DFT results

CuAl2 (I4/mcm), Au migration by the vacancy mechanism, on Al's site, paired with a vacancy of Al / r2SCAN / net Bader charge of the Au atom in the transition state -1.64 e / Au magnetic moment at the saddle point 0.0 μ_B / saddle-point relaxation volume -0.2 Å^3 / nearest gold-aluminum distance at the transition state 2.60 Å / nearest gold-copper distance at the transition state 2.69 Å
titanium nitride (TiN) (Fm-3m, cubic), Au substitutional on N / r2SCAN / net Bader charge of gold -1.00 e / μ(Au) 0.0 μ_B / V_rel 17.3 Å^3 / closest Au-Ti contact 2.40 Å / closest Au-N contact 3.01 Å
one Au atom on free-standing pristine monolayer h-BN, where it lands / r2SCAN+rVV10 / QB(Au) -0.11 e / Au magnetic moment (Hirshfeld) 0.81 μ_B / spin moment of the whole cell (N↑ − N↓) 1 μ_B / shortest Au–N distance d_min 2.39 Å
Au adatom on a free-standing 1T-HfSe2 monolayer with a nearest-neighbour Se divacancy across the layer, one vacancy in the top and one in the bottom face, at the site where it adsorbs / r2SCAN+rVV10 / QB(Au) -0.69 e / shortest Au–Hf distance d_min 2.78 Å
Au adatom on a free-standing 1H-MoTe2 monolayer with a V_Te2 column vacancy (top and bottom Te of the same column missing), at the site where it adsorbs / r2SCAN+rVV10 / QB(Au) -0.33 e / Au magnetic moment (Hirshfeld) 0.03 μ_B / spin moment of the whole cell (N↑ − N↓) 1 μ_B / shortest Au–Mo distance d_min 2.72 Å
TiAlN2 (I41/amd, tetragonal), Au_i diffusion, chemically ordered alloy / r2SCAN / Bader charge of Au in the lowest-energy configuration -0.41 e / μ(Au) in the lowest-energy state 0.0 μ_B / relaxation volume in the lowest-energy state 30.5 Å^3 / nearest gold-nitrogen separation in the lowest-energy state 1.96 Å / nearest gold-aluminum separation in the lowest-energy state 2.22 Å / nearest gold-titanium separation in the lowest-energy state 2.44 Å
platinum (Pt) (Fm-3m, cubic), Au replacing Pt at the peak of the γ-surface path for a 1/6[11-2] displacement on (111) / r2SCAN / Bader charge on Au at the site closest to the fault plane 0.03 e / nearest-neighbour distance of Au at the site closest to the fault plane 2.806 Å / QTAIM charge of Au at a site remote from the fault 0.04 e / distance between Au and its closest neighboring atom, far from the fault 2.803 Å / V_rel (far from the fault) 2.0 Å^3
titanium carbide (TiC) (Fm-3m, cubic), vacancy-mediated migration of Au, replacing carbon, with a carbon-site vacancy as its partner / r2SCAN / net Bader charge of the Au atom in the transition state -0.78 e / Au magnetic moment at the saddle point 0.0 μ_B / saddle-point relaxation volume 22.7 Å^3 / nearest gold-carbon distance at the transition state 2.27 Å / nearest gold-titanium distance at the transition state 2.40 Å
interstitially incorporated Au in amorphous Zr61Ni39, inserted into the largest voids, then relaxed, average over sites / r2SCAN (remark: a learned potential made the glass) / Bader charge of Au at rest -1.71 e / QTAIM atomic volume of Au at the equilibrium position 25.7 Å^3 / atomic magnetic moment of Au at a local energy minimum 0.0 μ_B / distance from Au to its nearest neighbor at rest 2.66 Å
Ag (Fm-3m), Au on Ag's site at the intrinsic stacking fault on (111) / r2SCAN (VASP) / Bader charge on Au at the site closest to the fault plane -0.4 e / d_min(Au–Ag) at the site closest to the fault plane 2.907 Å / Au off-site displacement (site nearest the fault plane) 0.00 Å / QTAIM charge of Au at a site remote from the fault -0.4 e / d_min(Au–Ag) far from the fault 2.906 Å / Au off-site displacement (far from the fault plane) 0.00 Å
nickel monoaluminide (NiAl) (Pm-3m, cubic), vacancy-mediated migration of Au, replacing aluminum, with an aluminum-site vacancy as its partner / r2SCAN / net Bader charge of the Au atom in the transition state -0.45 e / Au magnetic moment at the saddle point 0.0 μ_B / saddle-point relaxation volume 4.9 Å^3 / nearest gold-nickel distance at the transition state 2.42 Å / nearest gold-aluminum distance at the transition state 3.13 Å
interstitially incorporated Au in amorphous TaC, inserted into the largest voids, then relaxed, average over sites / r2SCAN (remark: a learned potential made the glass) / QB(Au) at the TS of the lowest-Ea hop -0.59 e / QTAIM atomic volume of Au at the saddle point of the hop with the smallest migration barrier 22.1 Å^3 / Au magnetic moment at the saddle point of the easiest hop 0.0 μ_B / nearest-neighbor distance of Au at the saddle point of the lowest-barrier hop 2.35 Å
TiSi2 (Fddd), Au migration by the interstitial mechanism, axes a < b < c / r2SCAN / Bader charge of Au in the lowest-energy configuration -2.37 e / μ(Au) in the lowest-energy state 0.0 μ_B / relaxation volume in the lowest-energy state 29.4 Å^3 / nearest gold-silicon separation in the lowest-energy state 2.28 Å / nearest gold-titanium separation in the lowest-energy state 2.66 Å
dimolybdenum nitride (Mo2N) (I41/amd, tetragonal), Au substitutional on Mo / r2SCAN / net Bader charge of gold -0.42 e / μ(Au) 0.0 μ_B / V_rel 6.3 Å^3 / closest Au-N contact 2.37 Å / closest Au-Mo contact 2.68 Å
one Au atom on suspended single-layer 1H-MoS2 with one O substituting for S on the upper side, adsorption geometry, approach from the underside / r2SCAN+rVV10 / QB(Au) -0.06 e / Au magnetic moment (Hirshfeld) 0.65 μ_B / spin moment of the whole cell (N↑ − N↓) 1 μ_B / shortest Au–S distance d_min 2.31 Å
germanium (Ge) (Fd-3m, cubic), interstitial Au at the (111) extrinsic stacking fault, q = +1 / r2SCAN (VASP) / Bader charge of Au at the lowest-energy site in or adjacent to the fault -0.4 e / closest gold–germanium contact at the energetically preferred site in or adjoining the fault 2.536 Å / QTAIM charge of Au at a site remote from the fault -0.4 e / d_min(Au–Ge) far from the fault 2.543 Å